## VMn₂ (Fd-3m)
MACE-MPA-0 (machine-learned potential) results
longitudinal speed of sound in a polycrystal: 6.312 km/s
transverse speed of sound in a polycrystal: 3.201 km/s
elastic Debye temperature: 469.9 K

## FeCo₄In₅ (P4/mmm), +1.6% uniaxial strain along [110]
PBEsol+DMFT results
largest lasting moment of a d shell in the paramagnet: 1.745 μB
largest instantaneous moment of a d shell: 2.255 μB
mass enhancement of the quasiparticles: 2.572

## Ti₄O₅ (I4/m), -1% biaxial strain in the (100) plane
DFT (r2SCAN) results
volume: 10.0 Å³ per atom

## Ba2MgHgAs4 (I-4m2)
DFT (PBEsol) results
formation energy: -0.70 eV per atom

## Ag2MnSnS4 (I-4)
r2SCANh results
calculated band gap: 1.58 eV
measured: Ag2MnSnS4 (monoclinic): band gap = 2.0 eV

## SrLa₂TiO₆ (R-3), on the lattice of SrLa2SnO6
hybrid DFT (HSE06) results
bulk modulus: 78 GPa

## AlB2NSb2 (P3m1)
hybrid DFT (HSE06) results
lowest optical phonon at the zone centre (negative if imaginary): 66.56 cm⁻¹

## PbAs (P-3m1)
r2SCAN+rVV10 results
formation energy: 0.13 eV per atom

## Co₄Pt₃Mn₂ (C2/m), -2.4% biaxial strain in the (001) plane
PBEsol+DMFT results
largest lasting moment of a d shell in the paramagnet: 3.163 μB
largest instantaneous moment of a d shell: 3.431 μB

## ordered NbSe₀.₅S₀.₅ (Pmm2), Pmm2 order with 50% unlike pairs
RPA@r2SCAN results
energy relative to the Pmm2 order with 25% unlike pairs: -26.38 meV/atom

## ordered Li₀.₅K₀.₅PbCl₃ (R3)
DFT (LDA) results
hole mass (harmonic mean over directions): 1.020 m_e

## ordered Ta₀.₆₂₅Nb₀.₃₇₅N (Amm2)
hybrid DFT (HSE06) results
calculated band gap: 0.00 eV

## Au₃Sn (Fm-3m)
WC results
remark: doubtful
mean Fermi velocity: 11.96 10⁵ m/s

## YCoIn5 (P4/mmm), +0.8% uniaxial strain along [001]
DFT (r2SCAN) results
reflectance at 589 nm: 64.53 %
refractive index at 589 nm: 4.071
extinction coefficient at 589 nm: 4.493
refractive index at 193 nm: 0.807
extinction coefficient at 193 nm: 2.281

## MgLaYAl (F-43m)
DFT (PBEsol) results
volume: 26.0 Å³ per atom

## C₉H₉ClN₂O₂ (P-1), +1.6% biaxial strain in the (001) plane
r2SCAN+D3(BJ) results
hole mass (harmonic mean over directions): 2.709 m_e
energy relative to the unstrained cell: 0.251 meV/atom
mean in-plane stress, positive in tension: 0.270 GPa

## Na2BePbP2 (P3m1)
hybrid DFT (HSE06) results
calculated smallest direct gap: 1.201 eV
hole mass (harmonic mean over directions): 0.271 m_e

## Zr₃NiO (Cmcm), +1% uniaxial strain along [100]
DFT (LDA) results
density of states within about 0.2 eV of the Fermi level: 0.704 states/eV per atom

## W3N (P6322), at 12 GPa
PET-MAD-S 1.6 (machine-learned potential) results
volume: 12.7 Å³ per atom

## C₆H₅NO₃ (P2₁/m)
r2SCAN+D3(BJ) results
electron effective mass: 2.26 electron masses

## silver bismuth telluride (AgBiTe₂) (R-3m), started as P-3m1
DFT (LDA) results
remark: doubtful: it includes the strain energy of another functional's geometry
energy relative to the R3m structure: -205.6 meV/atom

## NaBa2Sr2B3N6 (Fmmm)
HSE12 results
calculated smallest direct gap: 4.160 eV
hole mass (harmonic mean over directions): 0.743 m_e

## ordered AlGaS₂.₅Se₀.₅ (C2), -0.75% biaxial strain in the (001) plane
Hartree-Fock results
calculated smallest direct gap: 8.456 eV

## Ti₇Co (Im-3m)
r2SCAN-L results
density of states within about 0.2 eV of the Fermi level: 1.906 states/eV per atom

## Ba2TiSnS6 (P4mm), -2.4% biaxial strain in the (001) plane
DFT (r2SCAN) results
strain normal to the (001) plane: 4.561 %

## HfNbMnFe (F-43m)
PET-OMat-S (machine-learned potential) results
formation energy: -0.20 eV per atom

## AuAgPd₆In₄ (P3m1)
DFT (r2SCAN) results
density: 11.30 g/cm³
mean distance to the nearest neighbour: 2.739 Å
lattice constant a: 4.553 Å
lattice constant c: 11.48 Å
mean distance from the Pd site to its first shell of neighbours: 2.956 Å

## Sn₂GeTe₆ (R-3)
r2SCAN+rVV10 results
volume: 29.6 Å³ per atom

## Ba₂DyBiO₆ (Fm-3m), at 2 GPa
DFT (PBEsol) results
magnetic moment: 0.50 μB per atom

## Zn2SiO4 (I-42d), -3% uniaxial strain along [001]
HSE06@PBE results
calculated band gap: 4.69 eV
measured: unstrained Zn2SiO4 (willemite, R-3): band gap = 5.4 eV

## RePd₅ (Cmmm), -2.4% biaxial strain in the (001) plane
DFT (r2SCAN) results
volume: 14.4 Å³ per atom

## indium bismuthide (InBi) (P4/nmm), -3.6% biaxial strain in the (100) plane, other dimensions held
DFT (LDA) results
remark: doubtful
density of states within about 0.2 eV of the Fermi level: 0.243 states/eV per atom
mean Fermi velocity: 6.648 10⁵ m/s